In4Pd6SnPb in #12 by SOGGA11 (remark: doubtful: it includes the strain energy of another functional's geometry) → E_f -0.43 eV atom⁻¹
FeInF6 in #166 by PBEsol (remark: not the ground state) → E_f -1.95 eV atom⁻¹
Ta2V2Si4As3P in #107 by r2SCAN → E_f -0.50 eV atom⁻¹
CaCoRuGe2 in F222, F222 order by r2SCAN → E_f -0.49 eV atom⁻¹
Ta2CrWN2 in #11 by PBEsol → E_f -0.87 eV atom⁻¹
Re3S4Se2 in #156 by rev-vdW-DF2 → E_f -0.28 eV atom⁻¹
In3Ga2P5 in P4/mmm by PET-OMat-S (machine-learned potential) → E_f 0.11 eV atom⁻¹
ScMnIr4 in #216 by r2SCAN (remark: not the ground state) → E_f -0.45 eV atom⁻¹
Ba2Pd4AuP3 in #115 by optPBE-vdW → E_f -0.68 eV atom⁻¹
Sc2STe2 in #166 by r2SCAN (remark: doubtful: it includes the strain energy of another functional's geometry) → E_f -1.60 eV atom⁻¹
TiNb5Al2 in P-4m2 by AM05 → E_f -0.19 eV atom⁻¹
MoAg in Pmma by RPA@r2SCAN → E_f 0.51 eV atom⁻¹
MnNi6Ga in P-6m2 by PET-OMat-S (machine-learned potential) → E_f -0.18 eV atom⁻¹
CaLaIr4As4 in P4/mmm by LDA (remark: doubtful: it includes the strain energy of another functional's geometry) → E_f -0.60 eV atom⁻¹
ZrAgGe in #139 by PBEsol → E_f -0.56 eV atom⁻¹
Ba2SBr2 in #166 by LDA (remark: doubtful: it includes the strain energy of another functional's geometry) → E_f -2.31 eV atom⁻¹